First-principles data

Mg3Al2Si6O18 (Cccm); r2SCAN; calculated density 2.54 g/cm³; energy relative to the most stable decomposition products 19 meV/atom; energy of cohesion 6.23 eV atom⁻¹
Mn2CuBi2 (P-6m2); r2SCAN; calculated density 9.20 g/cm³; energy relative to the most stable decomposition products 213 meV/atom; energy of cohesion 2.84 eV atom⁻¹; total DOS at the Fermi energy 0.44 per eV per atom
LiPo4Te3 (P4/nmm); r²SCAN+rVV10; calculated density 7.52 g/cm³; energy relative to the most stable decomposition products 73 meV/atom; energy of cohesion 2.51 eV atom⁻¹; total DOS at the Fermi energy 0.36 per eV per atom
IO2F (Pca21); r²SCAN+D4; calculated density 4.56 g/cm³; energy relative to the most stable decomposition products 52 meV/atom
NbMoN2 (P-6m2); r2SCAN; calculated density 8.61 g/cm³; energy relative to the most stable decomposition products 102 meV/atom; energy of cohesion 6.25 eV atom⁻¹; total DOS at the Fermi energy 0.46 per eV per atom
NaPS2 (Cc); r²SCAN+rVV10; calculated density 2.20 g/cm³; energy relative to the most stable decomposition products 82 meV/atom; energy of cohesion 3.43 eV atom⁻¹
potassium cuprate(III) (C2/m); r²SCAN+U; calculated density 3.81 g/cm³
V2MoRe (Fm-3m); r2SCAN; calculated density 11.38 g/cm³; energy relative to the most stable decomposition products -12 meV/atom; energy of cohesion 5.95 eV atom⁻¹; total DOS at the Fermi energy 0.46 per eV per atom
La3RuN4F (I4/mcm); r²SCAN+rVV10; calculated density 7.33 g/cm³; energy relative to the most stable decomposition products 134 meV/atom; energy of cohesion 5.97 eV atom⁻¹; total DOS at the Fermi energy 0.28 per eV per atom
Nb7Bi (Pm-3); r2SCAN; calculated density 9.46 g/cm³; energy relative to the most stable decomposition products -3 meV/atom; energy of cohesion 5.94 eV atom⁻¹; total DOS at the Fermi energy 0.50 per eV per atom
ordered Mg0.5Zn0.5S (P3m1); r2SCAN; calculated density 3.02 g/cm³; energy relative to the most stable decomposition products 32 meV/atom; energy of cohesion 3.57 eV atom⁻¹
bismuth trioxide (Pbca); r²SCAN+rVV10; calculated density 8.97 g/cm³; energy relative to the most stable decomposition products 23 meV/atom; energy of cohesion 4.05 eV atom⁻¹; vs measured: Bi2O3 (P21/c): cohesive energy 1735.6 kJ/mol (298 K, enthalpy of atomisation at 298.15 K); Bi2O3 (α (bismite), P21/c): density 9.371 g/cm³ (298 K, X-ray density)
TiV3Mn6Fe8Si6 (Pmmm); r2SCAN; calculated density 7.27 g/cm³; energy relative to the most stable decomposition products 35 meV/atom; energy of cohesion 4.66 eV atom⁻¹; total DOS at the Fermi energy 0.22 per eV per atom
Ni2AlSi3 (R3m); r2SCAN; calculated density 4.78 g/cm³; energy relative to the most stable decomposition products -15 meV/atom; energy of cohesion 4.96 eV atom⁻¹; total DOS at the Fermi energy 0.16 per eV per atom
Y3GaC (Pm-3m); LDA; calculated density 5.36 g/cm³; energy relative to the most stable decomposition products 14 meV/atom; total DOS at the Fermi energy 0.19 per eV per atom
LiSi11B6 (P-1); r2SCAN; calculated density 2.29 g/cm³; energy relative to the most stable decomposition products 223 meV/atom; energy of cohesion 4.88 eV atom⁻¹